1. Pb2SnO3 (space group P21/m), -3.6% uniaxial strain along [100]: rev-vdW-DF2 CBM effective mass 0.29 m0